formula & system & functional & remark & core-level Zn 2p binding-energy shift (relative to its element's mean in the defect-free film) [eV] \\
\hline
InGaZnO$_{4}$ (amorphous) & Zn atom (with a share of the trapped electrons; neighbours O at 1.99, 1.99 and 2.17 Å; nearest metal Ga at 2.43 Å; 4.09 Å from the defect) at interstitial H (charge -1; as a hydroxyl; nearest metals In at 2.5 Å, Ga at 2.6 Å, Ga at 2.7 Å, In at 2.8 Å and Ga at 2.9 Å) & LAK ΔSCF on r2SCAN geometries & not checked against measurements; a learned potential made the glass; metals trap two of the electrons, and in HSE06 such forms are almost never as stable as charge +1; without the cell's charged background, about 0.2 eV higher per unit of positive charge & 0.10 \\